Crystal & Symmetry & System & Method & Remark & Result & experiment \\
\hline
(100)-oriented BaZn$_{2}$Sb$_{2}$ surface & P4/nmm, #129 & film 12.6 angstroms in thickness & BLYP & - & work function 3.4 eV & - \\
zircon-type ZrSiO$_{4}$ & - & point defect $\mathrm{Ga_{Zr}}$, sublattice concentration 1/6 & r2SCAN & - & substitution energy 9.5 eV & - \\
PrCo2Si2 & I4/mmm & - & PBEsol+SOC & - & density of states within about 0.2 eV of the Fermi level 1.811 states/eV per atom; largest spin moment on one atom 1.709 μB; largest orbital moment on one atom, in size 1.258 μB & - \\
LaAu$_{2}$ZnGa & I$\bar{4}$m2, #119 & point defect $\mathrm{Ni_{Au}}$, sublattice concentration 1/10 & PBEsol & - & density of states within about 0.4 eV of the Fermi level 0.612 states/eV per atom & - \\
BaSrPt$_{2}$In$_{4}$ & P$\bar{1}$, #2 & - & TASK & - & computed band gap 0.0 eV & - \\
FeAs$_{4}$ & C2/m, #12 & point defect $\mathrm{C_{As}}$ (next to 3 As and 1 Fe), sublattice concentration 1/24 & rev-vdW-DF2 & doubtful: it includes the strain energy of another functional's geometry & substitution energy 3.0 eV & - \\
Cd$_{2}$HgTe$_{3}$ & Cc, #9 & point defect $\mathrm{Al_{Hg}}$, sublattice concentration 1/6 & TM & - & computed widest gap near the Fermi level 0.474 eV; computed gap between filled and empty levels 0.000 eV & - \\
YPt5Pd2 & Pbam & Au substituting for Pd, 1 in 8 & r2SCAN & - & lattice constant a 5.655 Å; lattice constant b 11.51 Å; lattice constant c 4.006 Å; mean distance from the doped site to its 12 nearest neighbours 2.868 Å; change in volume per atom 0.529 % & - \\
(100)-oriented AuAl surface & P4/nmm, #129 & film 10.6 angstroms in thickness & rMS-RPBEl & - & computed band gap 0.0 eV & bulk AuAl (phase not stated): band gap 0 eV (metallic, no gap) \\
(100)-oriented FePt surface & C2/m, #12 & film 17.3 angstroms in thickness & rev-vdW-DF2 & - & computed band gap 0.0 eV & bulk FePt (P4/mmm): band gap 0 eV (metallic, no gap) \\
Ga$_{4}$BAs$_{3}$Sb$_{2}$ & R3m, #160 & - & HISS & - & computed band gap 0.7 eV & - \\
Na5AuBr4 & C2/m & - & PET-MAD-S 1.6 (machine-learned potential) & - & elastic Debye temperature 192.0 K & - \\
Li$_{2}$AlBS$_{4}$ & I$\bar{4}$, #82 & point defect $\mathrm{Ge_{B}}$, sublattice concentration 1/8 & AM05 & - & net spin moment of the cell 0.997 μB; largest spin moment on one atom 0.206 μB & - \\
Ag$_{2}$CdSiSSe$_{3}$ & Cm, #8 & - & PET-OMat-S (machine-learned potential) & - & volume 25 Å³ per atom & - \\
Li2Na2K3RbTe4 & Fmm2 & - & DD-r²SCANH & - & computed band gap 3.9 eV & - \\
Ta8Cr & I4/mmm & - & PBEsol & - & computed band gap 0.0 eV & - \\
(100)-oriented BaCa$_{3}$Pd surface & I4mm, #107 & film 8.6 angstroms in thickness & r²SCAN+SOC & doubtful: it includes the strain energy of another functional's geometry & surface energy 0.5 J/m² & - \\
4H-SnS$_{2}$ & P6$_{3}$mc, #186 & point defect $\mathrm{Ag_{Sn}}$, sublattice concentration 1/8 & r²SCAN+D3(BJ) & doubtful: the moment doesn't fit the electron count, so bands are partly filled on this k-mesh & net spin moment of the cell 0.800 μB; largest spin moment on one atom 0.146 μB & - \\
Hf$_{4}$Zr$_{3}$N$_{7}$ & C2/m, #12 & point defect $\mathrm{O_{i}}^{0}$, 42-atom supercell, referenced to the pure elements & N12 & doubtful: it includes the strain energy of another functional's geometry & defect formation energy -1.0 eV & - \\
(100)-oriented VIr$_{8}$Ni$_{2}$ surface & C2/m, #12 & film 19.5 angstroms in thickness & PBEsol & - & density of states within about 0.2 eV of the Fermi level 1.032 states/eV per atom & - \\
rock-salt CdS & Fm$\bar{3}$m, #225 & point defect $\mathrm{Ti_{Cd}}$, sublattice concentration 1/27 & SevenNet-l3i5 (machine-learned potential) & - & substitution energy -1.5 eV & - \\
Co2Ni & I4/mmm & (100) surface, 3.7 Å film & LDA & - & density of states within about 0.2 eV of the Fermi level 1.455 states/eV per atom; spin polarisation near the Fermi level -79.05 %; largest spin moment on one atom 1.854 μB & - \\
TaAu$_{4}$ & I4/mmm, #139 & - & r²SCAN+D3(BJ) & - & energy of formation -0.1 eV per atom & - \\
(110)-oriented Sc$_{4}$Ru$_{3}$Si surface & P4/mmm, #123 & film 4.6 angstroms in thickness & SG4 & - & density of states within about 0.2 eV of the Fermi level 0.978 states/eV per atom & - \\